Calculated properties

At the r2SCAN meta-GGA level, GdAu2Pb (space group Fm-3m) shows a net spin moment of 1.78 Bohr magnetons per atom.